DFT results

Q: What does r2SCAN+rVV10 on rev-vdW-DF2 geometries give for an ordered monolayer of the aminosilane C16H34F3NSi (O-H* + R-SiMe2(NMe2) → O-SiMe2R* + HNMe2, R = 12,12,12-trifluorododecyl) on fully OH-capped 4H-SiC(0001) surface, one OH per topmost Si (2.44 molecules per square nanometre, with 1 in the computational cell) (remark: this kind of calculation missed its lab check; on the hexagonally stacked one of this polytype's two terraces; such changes were mostly too negative; the uncoated slab has two close forms, which differ in work function)?
A: The change in work function on coating (the step in the vacuum level, with no band bending) is 0.52 eV.

Q: What does RPBE on rescaled rev-vdW-DF2 geometries give for out-diffusion of nitrogen at the (0001) face of titanium (nitrogen at 1.9 atoms/nm², resurfacing from the most favorable site at most 2.15 Å deep to the most favorable surface site) (remark: the same calculation in rev-vdW-DF2 missed its lab check; magnetic, but relaxed without spin)?
A: The overall barrier (without zero-point energy) is 1.18 eV.

Task: estimate the hybrid DFT (HSE06) result for the Se_{Si}–Sn_{Si} pair in c-Si (charge +1, spin 1/2, about C3v symmetry, nucleus: Se with 3 Si at 2.51 Å and 1 Sn at 2.71 Å, part of the defect, 2.51 Å from the atom with the most spin) (remark: probably depends on the cell's size; the isotropic part lacks core polarization; in a test radical the isotropic part was over 25% off the all-electron value).
Answer: principal ⁷⁷Se hyperfine value (smallest in size) 1655 MHz, principal ⁷⁷Se hyperfine value (middle in size) 1655 MHz and principal ⁷⁷Se hyperfine value (largest in size) 1678 MHz

Task: estimate the r2SCAN+rVV10 result for the band of the O-H stretch of hydrogen-bonded OH bonded to Si (the 2nd highest in wavenumber of 3 such; one mode per cell) at the reacting site after the step O-H* + SiMe3(NC4H8) → O-SiMe2(NC4H8)* + CH4 on a-SiO2 terminated by OH at an areal density of 4.1 nm⁻² (supercell cross-section 1.5 nm²) (remark: one small patch, and a learned potential made the glass; the product may have lower forms).
Answer: mean length of the stretching bonds 0.983 Å, Cartesian force constant between the bond's two atoms (along the bond) 39.3 eV/Å² and hydrogen-bond length from H to O 1.66 Å